Simulation summary

| Formula | Space group | Case | Method | γ_surf [J/m^2] |
|---|---|---|---|---|
| barium copper ruthenium arsenide (BaCuRuAs2) | I-4m2 | (100) surface, 4.1 Å film | GGA-PBE | 0.68 |